Simulation summary

Formula	Case	Functional	Remark	Result
amorphous W39Si23N38 with one added La atom	relaxation started from the biggest holes in the network, averaged over sites	RPBE on r2SCAN geometries	the same calculation in r2SCAN missed its lab check; a learned potential made the glass; the glass settled further at some sites; some hops end in hardly any well; an estimate, as the glass settled further at some sites; single hops understate the barrier to diffusion	solution energy at the transition state of the lowest-barrier hop (bulk La reference) 1.49 eV
amorphous Ti37Al27C36 with one added Li atom	relaxation started from the biggest holes in the network, averaged over sites	r2SCAN meta-GGA	this method missed its lab check; a learned potential made the glass; an estimate, as the glass settled further at some sites; single hops understate the barrier to diffusion	solution energy at the transition state of the lowest-barrier hop (bulk Li reference) 1.19 eV
amorphous Ru80P20 with one added Bi atom	relaxation started from the biggest holes in the network, averaged over sites	r2SCAN meta-GGA	not checked against measurements; a learned potential made the glass; other atoms move most in some hops	solution energy at the transition state of the lowest-barrier hop (bulk Bi reference) 4.44 eV
amorphous Ta50C25N25 with one added Pt atom	relaxation started from the biggest holes in the network, averaged over sites	RPBE on r2SCAN geometries	the same calculation in r2SCAN missed its lab check; a learned potential made the glass; other atoms move most in some hops; the glass settled further at some sites; an estimate, as the glass settled further at some sites; single hops understate the barrier to diffusion	solution energy at the transition state of the lowest-barrier hop (bulk Pt reference) 1.86 eV
an extra Na atom in amorphous Ta50Si20N30	relaxed from the largest voids, mean over sites	PBEsol on r2SCAN geometries	the same calculation in r2SCAN missed its lab check; a learned potential made the glass; some hops don't start from their lowest state; an estimate, as the glass settled further at some sites; single hops understate the barrier to diffusion	solution energy at the transition state of the lowest-barrier hop (bulk Na reference) 3.42 eV
amorphous Ni55W45 with one added Li atom	relaxation started from the biggest holes in the network, averaged over sites	r2SCAN meta-GGA	not checked against measurements; a learned potential made the glass; other atoms move most in some hops; some hops end in hardly any well	solution energy at the transition state of the lowest-barrier hop (bulk Li reference) 2.42 eV
amorphous TiB2 with one added P atom	relaxation started from the biggest holes in the network, averaged over sites	r2SCAN meta-GGA	this method missed its lab check; a learned potential made the glass; the glass settled further at some sites; an estimate, as the glass settled further at some sites; single hops understate the barrier to diffusion	solution energy at the transition state of the lowest-barrier hop (bulk P reference) 1.54 eV
amorphous Ni50Zr50 with one added La atom	relaxation started from the biggest holes in the network, averaged over sites	r2SCAN meta-GGA	not checked against measurements; a learned potential made the glass; some hops end in hardly any well; other atoms move most in some hops	solution energy at the transition state of the lowest-barrier hop (bulk La reference) 2.52 eV
amorphous Ru46W28N26 with one added Pt atom	relaxation started from the biggest holes in the network, averaged over sites	r2SCAN meta-GGA	this method missed its lab check; a learned potential made the glass; an estimate, as the glass settled further at some sites; single hops understate the barrier to diffusion	solution energy at the transition state of the lowest-barrier hop (bulk Pt reference) 1.66 eV
amorphous W2C with one added Sb atom	relaxation started from the biggest holes in the network, averaged over sites	r2SCAN meta-GGA	this method missed its lab check; a learned potential made the glass; other atoms move most in some hops; an estimate, as the glass settled further at some sites; single hops understate the barrier to diffusion	solution energy at the transition state of the lowest-barrier hop (bulk Sb reference) 5.11 eV
amorphous TaC with one added Ga atom	relaxation started from the biggest holes in the network, averaged over sites	r2SCAN meta-GGA	this method missed its lab check; a learned potential made the glass; the glass settled further at some sites; an estimate, as the glass settled further at some sites; a lower path may be missing; other atoms move most in some hops; single hops understate the barrier to diffusion	solution energy at the transition state of the lowest-barrier hop (bulk Ga reference) 2.40 eV
amorphous Zr41Si11N48 with one added Nb atom	relaxation started from the biggest holes in the network, averaged over sites	r2SCAN meta-GGA	this method missed its lab check; a learned potential made the glass; an estimate, as the glass settled further at some sites; some hops end in hardly any well; the glass settled further at some sites; single hops understate the barrier to diffusion	solution energy at the transition state of the lowest-barrier hop (bulk Nb reference) 1.62 eV
an extra Hf atom in amorphous Cu50Ta50	relaxed from the largest voids, mean over sites	PBEsol on r2SCAN geometries	not checked against measurements; a learned potential made the glass; some hops end in hardly any well	solution energy at the transition state of the lowest-barrier hop (bulk Hf reference) 1.77 eV
amorphous Ni50Ta50 with one added Y atom	relaxation started from the biggest holes in the network, averaged over sites	r2SCAN meta-GGA	not checked against measurements; a learned potential made the glass; other atoms move most in some hops	solution energy at the transition state of the lowest-barrier hop (bulk Y reference) 3.63 eV
amorphous TiB2 with one added Na atom	relaxation started from the biggest holes in the network, averaged over sites	RPBE on r2SCAN geometries	the same calculation in r2SCAN missed its lab check; a learned potential made the glass; an estimate, as the glass settled further at some sites; the glass settled further at some sites; single hops understate the barrier to diffusion	solution energy at the transition state of the lowest-barrier hop (bulk Na reference) 5.21 eV
amorphous Ta2N with one added Au atom	relaxation started from the biggest holes in the network, averaged over sites	r2SCAN meta-GGA	this method missed its lab check; a learned potential made the glass; other atoms move most in some hops; an estimate, as the glass settled further at some sites; some hops don't start from their lowest state; single hops understate the barrier to diffusion	solution energy at the transition state of the lowest-barrier hop (bulk Au reference) 2.36 eV
amorphous Ta2N with one added Ag atom	relaxation started from the biggest holes in the network, averaged over sites	RPBE on r2SCAN geometries	the same calculation in r2SCAN missed its lab check; a learned potential made the glass; other atoms move most in some hops; an estimate, as the glass settled further at some sites; single hops understate the barrier to diffusion	solution energy at the transition state of the lowest-barrier hop (bulk Ag reference) 3.29 eV
amorphous Ta4N5 with one added Sn atom	relaxation started from the biggest holes in the network, averaged over sites	PBEsol on r2SCAN geometries	the same calculation in r2SCAN missed its lab check; a learned potential made the glass; other atoms move most in some hops; an estimate, as the glass settled further at some sites; single hops understate the barrier to diffusion	solution energy at the transition state of the lowest-barrier hop (bulk Sn reference) 3.39 eV